Simulation summary

Compound & Space group & Functional & Film extinction coefficient at 248 nm & n$_{film}$(248 nm) \\
\hline
Cs$_2$U$_3$O$_8$(TeO$_3$)$_2$ & #2 & r2SCAN with the gap of HSE06, with independent particles & 0.45 & 2.13 \\
BiSb$_3$O$_9$ & #11 & r2SCAN+rVV10 with the gap of HSE06, with independent particles & 0.50 & 2.52 \\
Pu2AlSi2 & P4/mbm & r2SCAN, with independent particles & 2.49 & 2.06 \\
CsCl-type TiCo & - & r2SCAN, with independent particles & 2.91 & 1.64 \\
SrBiFeTiO6 & R3 & r2SCAN+U with the gap of HSE06, with independent particles & 0.85 & 2.99 \\
TiSn3O8 & Immm & r2SCAN with the gap of HSE06, with independent particles & 0.38 & 2.89 \\
L10 NiCu & - & r2SCAN, with independent particles & 1.59 & 1.85 \\
Sc$_4$Ag$_3$Ga & #229 & r2SCAN, with independent particles & 2.06 & 2.20 \\
Sr$_2$CoO$_3$ & #71 & r2SCAN, with independent particles & 0.66 & 1.96 \\
Mg$_2$Zn$_{17}$ & #166 & r2SCAN, with independent particles & 2.63 & 0.39 \\
fcc copper & - & r2SCAN, with independent particles & 1.86 & 1.82 \\
tetragonal cupric chromite & #141 & r2SCAN+U with the gap of HSE06, with independent particles & 0.21 & 2.36 \\
fresnoite-type Rb$_2$V$_3$O$_8$ & - & r2SCAN+U with the gap of HSE06, with independent particles & 0.14 & 2.33 \\
La$_6$IrO$_{12}$ & #148 & r2SCAN with the gap of HSE06, with independent particles & 0.04 & 2.15 \\
TaNiB$_2$ & #62 & r2SCAN, with independent particles & 2.22 & 2.41 \\
pilsenite (Bi$_4$Te$_3$) & #166 & r2SCAN+rVV10, with independent particles & 1.85 & 0.70 \\